compound	symmetry	method	result
AlB₂N₂P	I4̄m2, tetragonal	LDA	incompressibility 223 GPa
BaO	P42/mnm	PBEsol	cell volume per atom 26.4 Å3/atom